Computed values

Crystal & Symmetry & Case & Method & Remark & E$_{vac}$ − E$_F$ [eV] \\
\hline
orthorhombic Ca$_2$Cu$_3$O$_5$ & Cmmm & (100)-oriented surface, t$_{film}$ = 3.8 Å & GGA-PBEsol & - & 4.71 \\
rhombohedral Ti$_2$TaMo$_2$ & R$\bar{3}$m & (0001)-oriented surface, t$_{film}$ = 4.6 Å & GGA-PBEsol & - & 3.72 \\
cubic PtCu$_2$Al & F$\bar{4}$3m & (110)-oriented surface, t$_{film}$ = 4.2 Å & r²SCAN+SOC & - & 4.77 \\
rhombohedral PdCu & R$\bar{3}$m & (11$\bar{2}$0)-oriented surface, t$_{film}$ = 9.4 Å & HISS & - & 4.67 \\
tetragonal CaPdCuGa$_2$ & I$\bar{4}$m2 & (100)-oriented surface, t$_{film}$ = 4.2 Å & r2SCAN meta-GGA & - & 3.83 \\
rhombohedral Y$_4$Ag$_2$InGa & R$\bar{3}$m & (11$\bar{2}$0)-oriented surface, t$_{film}$ = 10.2 Å & HSE06 hybrid DFT & - & 3.62 \\
RhPt3In & - & (001) film, about 8 Å thick ({110} on the underlying tetragonal axes), with Ga for the outermost In & optPBE-vdW & - & 5.38 \\
trigonal Ti$_2$Rh$_3$Cu & P$\bar{3}$m1 & (10$\bar{1}$0)-oriented surface, t$_{film}$ = 3.7 Å & rev-vdW-DF2 & - & 4.40 \\
tetragonal NbSiSb & P4/nmm & (100)-oriented surface, t$_{film}$ = 5.4 Å & r²SCAN+SOC & - & 4.40 \\
tetragonal SrTiIr & P4/nmm & (100)-oriented surface, t$_{film}$ = 6.4 Å & DFT-LDA & - & 2.51 \\
Sc4Pd2Ag & - & (0001) film, about 15 Å thick (on the ordered crystal's own axes) & GGA-PBEsol & - & 2.76 \\
Co2AlSi & - & (110) film, about 8 Å thick (on the ordered crystal's own axes), with In for the outermost Al & vdW-DF-C09 & doubtful & 4.62 \\
InSnTe & - & Sb replacing Sn in a sheet, substituted fraction x = 1/8 & SG4 & - & 3.94 \\
hexagonal VPd$_3$ & P6$_3$/mmc & (0001)-oriented surface, t$_{film}$ = 4.4 Å & MVS & - & 4.83 \\
monoclinic WMoS$_3$Se & Cm & freestanding sheet, number of layers: 5 & r²SCAN+D3(BJ)-ATM & doubtful & 5.80 \\
monoclinic TaMo & C2/m & (100)-oriented surface, t$_{film}$ = 11.9 Å & GGA-PBEsol & - & 4.04 \\
trigonal Ag$_5$Cu$_4$ & P$\bar{3}$m1 & (10$\bar{1}$1)-oriented surface, t$_{film}$ = 9.5 Å & HSE06 hybrid DFT & - & 4.18 \\
LiUN2 & I41/amd & (001) surface, 13.8 Å film & GGA-PBEsol & - & 1.80 \\
tetragonal ZrTa$_2$C$_3$ & I4/mmm & (001)-oriented surface, t$_{film}$ = 13.5 Å & r2SCAN meta-GGA & - & 3.66 \\
orthorhombic PdAg$_2$ & Pnma & (001)-oriented surface, t$_{film}$ = 13.6 Å & BEEF-vdW & - & 4.77 \\
tetragonal HfMoN & P4/nmm & (101)-oriented surface, t$_{film}$ = 8.8 Å & optB88-vdW & - & 4.61 \\
orthorhombic CaNiAl & Pbcm & (010)-oriented surface, t$_{film}$ = 15.0 Å & HSE06 hybrid DFT & - & 2.91 \\
tetragonal NbNi$_2$Al$_3$ & P4/mmm & (110)-oriented surface, t$_{film}$ = 8.1 Å & HSE06 hybrid DFT & - & 4.58 \\
Cs2TcBr4I2 & I4/mmm & (100) surface, 7.8 Å film & r²SCAN+SOC & - & 5.53 \\
rhombohedral MoPd$_2$ & R$\bar{3}$m & (0001)-oriented surface, t$_{film}$ = 13.4 Å & GGA-PBEsol & - & 4.33 \\
AgCu2Al & Pmmn & (001) surface, 14.0 Å film & r²SCAN+SOC & - & 4.35 \\
Ti4Co5Ag & P4/mmm & (110) surface, 6.3 Å film & r2SCAN meta-GGA & - & 4.42 \\
CaScCu2Ga2 & P-3m1 & (11-20) surface, 4.3 Å film & r²SCAN+D3(BJ)-ATM & - & 3.72 \\
BaZn$_2$Sb$_2$ & - & (100) slab, about 13 Å thick, orientation given in the ordered crystal's axes, with mercury in place of the outermost zinc & r2SCAN meta-GGA & - & 4.27 \\
tetragonal ZrTaSi & I4/mmm & (001)-oriented surface, t$_{film}$ = 7.3 Å & DFT-LDA & - & 2.97 \\
CrTiZrN3 & I4mm & (110) surface, 4.3 Å film & r2SCAN meta-GGA & - & 2.68 \\
MnSi2 & I4/mmm & (001) surface, 3.7 Å film & HSE06 hybrid DFT & - & 4.86 \\